Calculations on the reaction [C6H5N]H* + Hf(NEtMe)4 → [C6H5N]Hf(NEtMe)3* + HNEtMe (Hf(NEtMe)4 = tetrakis(ethylmethylamido)hafnium) at a full inhibitor layer of aniline (bound by aniline → C6H6N* + ½ H2; 1.9 per nm²) on clean Ru(0001) (at a gas pressure of 10 Pa, in a 1.57 nm² simulation cell) with transition-state theory on r2SCAN+rVV10 (remark: not checked against measurements; with estimated vibrations) yield a log10 of the prefactor of desorption of the gaseous product in s⁻¹ (250 °C) of 20.3.

With transition-state theory on r2SCAN+rVV10, we obtain for the reaction Ru(EtCp)(NC4H4) → C11H12NRu* + H* (by C-H scission, on the surface's metal atoms; Ru(EtCp)(NC4H4) = (ethylcyclopentadienyl)(pyrrolyl)ruthenium) at a full inhibitor layer of butanethiol (bound by BuSH → C4H9S* + ½ H2; 5.6 per nm²) on bare TiN(100) (1.78 nm² cell, gas at 10 Pa) (remark: not checked against measurements; a structure isn't fully relaxed; from a constrained structure, not a true saddle; its electronic state is in doubt; the inhibitors move aside, over an unknown barrier; the reference layer relaxed to a lower form; with estimated vibrations) a Arrhenius activation energy of the reaction from the adsorbed state (250 °C) of 6.16 eV, a log10 of the prefactor of the reaction from the adsorbed state in s⁻¹ (250 °C) of 13.1 and a log10 of the rate constant of the reaction from the adsorbed state in s⁻¹ (250 °C) of -46.2.

With transition-state theory on optB88-vdW//r2SCAN+rVV10, we obtain for the reaction [C4H9S]* + Hf(NMe2)4 → NMe2* + [C4H9S]Hf(NMe2)3 (Hf(NMe2)4 = tetrakis(dimethylamido)hafnium) at a full inhibitor layer of butanethiol (bound by BuSH → C4H9S* + H*; 4.4 per nm²), less one molecule per cell, on clean NiSi(010) facet (space group No. 62 in the Pnma setting, shortest lattice vector b) (at a gas pressure of 10 Pa, in a 1.13 nm² simulation cell) (remark: not checked against measurements; other bonds change too; the reference layer relaxed to a lower form; the slab has a lower form; with estimated vibrations) a log10 of the rate constant of desorption of the gaseous product in s⁻¹ (250 °C) of 10.6.

Calculations on tetrakis(dimethylamido)hafnium adsorbed on a full inhibitor layer of pentanenitrile (bound by BuCN → C5H8N* + ½ H2; 2.7 per nm²), less one molecule per cell, on clean W(110) (surface cell area 1.48 nm²) with rev-vdW-DF2//r2SCAN+rVV10 (remark: not checked against measurements; its electronic state is in doubt) yield a molecular adsorption energy (negative if bound) of -0.89 eV.